Calculated properties

We ran r2SCAN on the (111) surface of Zr6Al2O (space group Fm-3m) and found that its specific surface energy is 1.63 J/m^2.
We ran r2SCAN on the interface between Ti₅Si₃ and Cd₂SeTe (001) and found that its interfacial energy is 0.375 J/m^2.
We ran r2SCAN on the (010) surface of MgZr₃N (space group Cmcm, no. 63) and found that its vacuum work function is 3.44 eV.
When hexagonal AlN (112̄0) deposited on orthorhombic Si₂N₂O (100), lattice match 3 is calculated with r²SCAN+rVV10, the minimum interfacial distance is 1.75 Å.
We ran r²SCAN+rVV10 on P63/mmc Ru(0001) on Pm-3m RuAl(111) and found that its separation work is 4.75 J/m^2, its minimum interfacial distance is 2.39 Å and its contact potential difference Φ(Ru) − Φ(RuAl) is 0.340 eV.
When Pt₃Bi on top of HfSiO₄ is calculated with r2SCAN (remark: a learned potential made the glass), the vacuum work function of the electrode cleaved from the insulator is 4.05 eV and the rigid work of separation is 0.432 J/m^2.
We ran r²SCAN+rVV10 on B1 LiF (100) deposited on cubic KZnF₃ (100) and found that its separation work is 1.09 J/m^2, its minimum interfacial distance is 2.05 Å and its interfacial dipole shift is -0.310 eV.
We ran r²SCAN+rVV10 with HSE06 band edges on Pm-3m LaB6(111) on P-3m1 La2O3(0001) (remark: this method failed a lab check: a barrier's change between two metals on one substrate) and found that its electron injection barrier is 1.72 eV and its hole injection barrier is 3.56 eV.
We ran r²SCAN+rVV10 with HSE06 band edges on BeO (101̄0) with a Mo (110) overlayer and found that its electron injection barrier is 5.09 eV.
When a tetragonal ZnGeP₂ (100)/triclinic HfZrO₄ (001) [baddeleyite (001)] junction is calculated with r²SCAN+rVV10 with HSE06 band edges, the VBM of ZnGeP₂ relative to HfZrO₄ is 3.74 eV and the CBM of ZnGeP₂ relative to HfZrO₄ is 0.240 eV.
We ran r²SCAN+rVV10 with HSE06 band edges on a cubic LiCl (100)/tetragonal MnF₂ (100) junction and found that its VBM of LiCl relative to MnF₂ is -1.07 eV and its CBM of LiCl relative to MnF₂ is 2.00 eV.
When the interface between Pt and Si (110) is calculated with r²SCAN with HSE06 band edges, the electron injection barrier is 0.659 eV and the hole injection barrier is 0.460 eV. In experiments on Pt on Si, the Schottky barrier for electrons is 0.87 eV (n-type) and the Schottky barrier for holes is 0.25 eV (p-type; thin platinum silicide layer forms at interface).
When Mg₂TaN₂ (space group P3̄m1, no. 164) is calculated with vdW-DF-cx, the net spin moment is 0.00 μB/atom.
We ran r²SCAN+rVV10 on cubic AlAs (110) deposited on cubic HfO₂ (110) and found that its separation work is 1.33 J/m^2, its minimum interfacial distance is 1.73 Å and its interfacial dipole shift is 2.43 eV.
When cubic NaBr (100) deposited on cubic CoAl₂O₄ (100) is calculated with r²SCAN+rVV10, the minimum interfacial distance is 2.18 Å and the interfacial dipole shift is -1.73 eV.
We ran r²SCAN+rVV10 on face-centered cubic Pt (110) deposited on cubic Li₂Te (110), lattice match 3 and found that its minimum interfacial distance is 2.51 Å and its interfacial dipole shift is 1.56 eV.
We ran r²SCAN+rVV10 with HSE06 band edges on F-43m ZnSe(110) on Pa-3 MgTe2(110) and found that its VBM of ZnSe relative to MgTe₂ is -0.409 eV and its CBM of ZnSe relative to MgTe₂ is 0.190 eV.
When SiO₂ (001) (P4₁2₁2) deposited on tetragonal NiSi₃P₄ (102) is calculated with r²SCAN+rVV10, the minimum interfacial distance is 1.62 Å.
We ran r²SCAN with hybrid band edges on amorphous Al0.8Sc0.2O1.5 on 4H-SiC (remark: a learned potential made the glass; this method failed a lab check: barrier for electrons) and found that its electron injection barrier is 1.22 eV.
We ran r²SCAN+rVV10 on CsCl-type HoRh (110) deposited on cubic KCl (100) (remark: this method failed a lab check: work of separation) and found that its separation work is 0.465 J/m^2.
We ran a dielectric-dependent hybrid+SOC on the β-Al₀.₅In₀.₂₅Ga₁.₂₅O₃/β-Al₀.₇₅In₀.₂₅GaO₃ interface on a (010) β-Al₀.₅In₀.₂₅Ga₁.₂₅O₃ substrate and found that its CBM of β-Al₀.₇₅In₀.₂₅GaO₃ relative to β-Al₀.₅In₀.₂₅Ga₁.₂₅O₃ is 0.287 eV, its computed E_g(β-Al₀.₅In₀.₂₅Ga₁.₂₅O₃) is 5.13 eV and its computed E_g(β-Al₀.₇₅In₀.₂₅GaO₃) is 5.51 eV.
When orthorhombic Cu₃Ge (100) deposited on trirutile ZnSb₂O₆ (101) is calculated with r²SCAN+rVV10 (remark: this method failed a lab check: work of separation), the separation work is 1.18 J/m^2.
When orthorhombic Zn₂SnO₄ (010) [spinel (110)] deposited on tetragonal AlInAs₂ (112) [zincblende (110)] is calculated with r²SCAN+rVV10, the separation work is 2.12 J/m^2, the minimum interfacial distance is 1.76 Å and the interfacial dipole shift is -0.385 eV.
We ran PBEsol on W2B (space group I4/mcm) and found that its net spin moment is 0.00 μB/atom.